First-principles data

Formula, Case, Method, Remark, Onset of the O K-edge absorption (where the cross-section reaches 0.25 Mb) [eV], Centroid of the O K-edge absorption (over 528 to 548 eV) [eV], Peak energy of the O K-edge absorption (1st of 3 peaks) [eV], Peak energy of the O K-edge absorption (2nd of 3 peaks) [eV], Peak energy of the O K-edge absorption (3rd of 3 peaks) [eV]
InGaZnO4 with an amorphous structure, "O atom (neighbours Ga at 1.86 Å (which has 5 O), Zn at 1.97 Å (4 O), Zn at 2.14 Å (5 O), In at 2.20 Å (5 O)), defect-free, quenched sample 6, 1 eV broadening, energy scale calibrated to ZnO's measured peak", r²SCAN with a full core hole, such values missed their lab check; a learned potential made the glass, 532.46, 538.59, 535.0, 537.4, 539.7